DFT results

With DFT-r2SCAN, we obtain for Bi substituting for Ge (site 1 of 5) in Sn6Ge5Si5 (P3m1) (1 in 15) a computed gap between filled and empty levels of 0.000 eV.
With HISS, we obtain for a neutral In vacancy (site 1 of 6) in In6NPAs4 (Pm) (24-atom cell) a computed gap between filled and empty levels of 0.000 eV and a largest spin moment on one atom of 0.416 μB.